Computed values

Calculations on CaLa₂O₆Sn (space group R3̄) with r²SCAN+U, scaled to measurement yield a Mn²⁺ luminescence energy from r2SCAN+U of 1.95 eV.
Calculations on CuLuSe₃Zn (space group R3m) with a fit to the RPA's screening (on r²SCAN's bands) yield a range-separation parameter of the model dielectric function of 1.26 Å⁻¹.
With r2SCAN, we obtain for LiCu3 (space group I4/mmm) a ΔE_f of 0.00 eV atom⁻¹.
With r²SCAN+rVV10, we obtain for Ag₅Cu₃Pt₈ (space group R3̄m) a bulk modulus B of 205 GPa.
With r2SCAN, we obtain for Cr₄LiN₅ (space group C2/m) a ΔE_f of -0.76 eV atom⁻¹.
With r2SCAN, we obtain for the (0 1 0) surface of Ga₈Ge (space group Fmmm) an E_ad (intact H₂O, r2SCAN) of -0.15 eV.
Calculations on N₁₆ScZr₁₁ (space group Pm) with r2SCAN yield a bulk modulus B of 204 GPa.
With r2SCAN, we obtain for Ag₂CdS₂Se₂Si (space group C2) a hydrogenic donor binding energy of 27.4 meV, an effective donor Bohr radius a_D of 27.3 Å and a static dielectric constant for point-charge screening of 9.6.
Calculations on MgPbSe₂ (space group R3̄m) with r²SCAN+rVV10 yield a net magnetization of 0.00 Bohr magnetons per atom.
Calculations on Al (aluminum) (space group Fm3̄m) with r2SCAN yield a net magnetization of 0.00 Bohr magnetons per atom.
With r²SCAN+rVV10, we obtain for AlGaLi₂S₅Zn (space group C2) a bulk modulus B of 56 GPa.
With r2SCAN, we obtain for NaTi12B6O6N6 (space group P-62m) a modulus of rigidity (G) of 68.7 GPa and a Young's modulus E of 174 GPa.